Computed values

Calculations on YOBr (yttrium oxybromide) [R-3m, No. 166] with HSE06+D3 yield a calculated band-gap energy of 4.9 eV.